Simulation summary

[r2SCAN meta-GGA] Al4CuRu (No. 123), neutral Ru-on-Al antisite (Ru_Al), cell size N_atoms = 24: density of states within about 0.4 eV of the Fermi level = 0.471 states/eV per atom
[r2SCAN+D3(BJ)] VSe2 (P63/mmc), neutral N interstitial, 36-atom cell: density of states within about 0.4 eV of the Fermi level = 0.419 states/eV per atom, spin polarisation near the Fermi level = 42.26 %, net spin moment of the cell = 9.239 μB, largest spin moment on one atom = 1.228 μB
[SCAN] Cu5Al (P3m1): density of states within about 0.4 eV of the Fermi level = 0.299 states/eV per atom
[HSE06 hybrid DFT] Cu2MgBa2 (No. 127), Cu-site Mn (Mn_Cu), with 25% manganese: density of states within about 0.4 eV of the Fermi level = 0.656 states/eV per atom, spin polarisation near the Fermi level = -5.91 %, net spin moment of the cell = 4.975 μB, largest spin moment on one atom = 4.712 μB
[mBEEF] Sc6AsS5 (No. 12): density of states within about 0.4 eV of the Fermi level = 0.500 states/eV per atom
[DFT-LDA] Ti4Hf3C2N5 (No. 160): density of states within about 0.4 eV of the Fermi level = 0.340 states/eV per atom
[r2SCAN meta-GGA] VTi7Si8 (No. 47), Si-site As (As_Si) (next to 4 Si, 7 Ti and 1 V), 1-in-16 replacement: density of states within about 0.4 eV of the Fermi level = 0.597 states/eV per atom
[DFT (PBEsol)] W4VGe2Si8 (No. 42), neutral Ge-on-W antisite (Ge_W) (next to 3 Ge and 7 Si), cell size N_atoms = 45: density of states within about 0.4 eV of the Fermi level = 0.223 states/eV per atom